First-principles data

Q: What does Stillinger-Weber (force field) give for ZnHgCdTe3 [Imm2, no. 44]?
A: The minimum optical phonon frequency ω_min at the Γ point (imaginary modes negative) is 48.48 1/cm.